Simulation summary

rVV10 run on Hf₃NbS₈ (P-3m1), neutral native S interstitial (Sᵢ), 36-atom cell, from the pure elements finished: E_form = 1.5 eV